r2SCAN+rVV10 predicts that an isolated slab with 5 metal-atom layers built from bulk P21/c HfO2 in the (-111) orientation (biaxial strain ε = -3%, bare surfaces) (remark: the same calculation in HSE06 missed its lab check; the k-mesh can miss a band edge) has a bulk-referenced ionization potential (average of the two surfaces) of 7.65 eV.